Computed values

- hydroxylated α-Al2O3(0001) with a bridging OH density of 15.3 nm⁻², band of the scissor of CH2 bonded to C and Si (one mode per cell) at the reacting site after the step O-H* + Si(nPr)Cl3 → O-Si(nPr)Cl2* + HCl, 1.4 nm² cell: DFT (PBEsol) (remark: not checked against measurements; the product may have lower forms) surface-normal component of the infrared intensity per cell 1.4 km/mol
- α-cristobalite SiO2(101) with 4.9 single silanols per nm², band of the antisymmetric C-H stretch of CH3 bonded to C (6 modes per cell) at the reacting site after the step O-H* + Hf(OEt)4 → O-Hf(OEt)3* + EtOH, 1.6 nm² cell: rev-vdW-DF2 (remark: not checked against measurements; the product may have lower forms) surface-normal component of the infrared intensity per cell 38 km/mol
- β-Si3N4(0001) (NH2: 6.0 nm⁻², NH: 6.0 nm⁻²), band of the antisymmetric Si-C stretch of CH3 bonded to Si (mixed with the rock of CH3 bonded to Si; skeletal bend at Si bonded to two C, Cl and N; one mode per cell) at the reacting site after the step N-H* + SiMe3Cl → N-SiMe2Cl* + CH4, 1.5 nm² cell: DFT (PBEsol) (remark: not checked against measurements; the product may have lower forms) surface-normal component of the infrared intensity per cell 3.5 km/mol
- hydroxylated (0001) surface of hexagonal La2O3 with 10.0 OH groups per square nanometer, band of the bend of OH bonded to three La (mixed with the antisymmetric La-O stretch of OH bonded to three La; the 6th highest in wavenumber of 6 such; 6 modes per cell), 1.2 nm² cell: r²SCAN+rVV10 (remark: not checked against measurements; one of several forms of this termination) surface-normal component of the infrared intensity per cell 17 km/mol
- H-terminated Si(100)-(2×1) (one H per dimer atom), band of the Si-C stretch of CH2 bonded to C and Si (one mode per cell) at the reacting site after the step Si-H* + Si(nPr)Cl3 → Si-Si(nPr)Cl2* + HCl, 1.2 nm² cell: r²SCAN+rVV10 (remark: not checked against measurements; the product may have lower forms) surface-normal component of the infrared intensity per cell 7.4 km/mol
- a-InGaZnO4 (6.9 OH/nm²), band of the O-H stretch of weakly hydrogen-bonded OH bonded to Ga and In (one mode per cell) at the reacting site after the step O-Si(SiCl3)Cl2* + H2O → O-Si(SiCl3)Cl(OH)* + HCl (earlier: Si2Cl6 binds at O-H and loses Cl as HCl; SiCl3 = trichlorosilyl), 1.2 nm² cell: r²SCAN+rVV10 (remark: not checked against measurements; one small patch, and a learned potential made the glass; the product may have lower forms) surface-normal component of the infrared intensity per cell 32 km/mol
- pristine Rh(111), band of the rock of NH2 bonded to N and Rh (mixed with the twist of NH2 bonded to N and Rh; bend of NH bonded to N and two Rh; one mode per cell) at the reacting site after the step N2H4 → NHNH2* + H* (N2H4 dissociates at a bond to H), 1.0 nm² cell: rev-vdW-DF2 (remark: not checked against measurements; the product may have lower forms) surface-normal component of the infrared intensity per cell 0.0 km/mol
- 2×1 Si0.25Ge0.75(001) with an adlayer of hydrogen everywhere but the reacting site, band of the symmetric Si-B stretch of BH2 bonded to two Si (one mode per cell) at the reacting site after the step B2H6(g) → BH3* + BH3(g) (at the two atoms of one dimer (bare Si and bare Si)), 2.5 nm² cell: r²SCAN+rVV10 (remark: not checked against measurements; the product may have lower forms) surface-normal component of the infrared intensity per cell 0.3 km/mol